Computed values

When Zn2GeSiN4 (Pc) is calculated with PBE+D3(BJ), the directionally averaged hole effective mass (harmonic mean) is 0.727 mₑ. When LaPbAlTiO6 (P42/mmc) (-2% biaxial strain in the (001) plane) is calculated with PBEsol, the directionally averaged hole effective mass (harmonic mean) is 0.733 mₑ, the E<sub>strained</sub> − E<sub>unstrained</sub> is 11.13 meV atom⁻¹ and the mean in-plane stress σ<sub>∥</sub> (positive = tensile) is -7.859 GPa. We ran PBE on yttrium oxyorthogermanate (C2/c, monoclinic) (ε<sub>biax</sub> = -0.8% in the (001) plane) (remark: doubtful) and found that its directionally averaged hole effective mass (harmonic mean) is 1.880 mₑ. When W<sub>3</sub>MoS<sub>2</sub>Se<sub>6</sub> (Pm, monoclinic) (uniaxially strained by +4.5% along [010], zero transverse strain) is calculated with optB88-vdW, the directionally averaged hole effective mass (harmonic mean) is 0.816 mₑ, the E<sub>strained</sub> − E<sub>unstrained</sub> is 22.21 meV atom⁻¹ and the tension-positive uniaxial stress is 7.226 GPa.